Calculated properties

Ga$_{4}$Al$_{4}$N$_{7}$P in Cm, #8 (biaxially strained by +2.4% in the (010) plane, cell otherwise fixed) was studied in PBEsol, where its mean nearest-neighbour distance equals 1.957 angstrom, its shortest Ga–neighbor distance in the first coordination shell equals 1.973 angstrom and its longest Ga bond length in the first coordination shell equals 2.218 angstrom.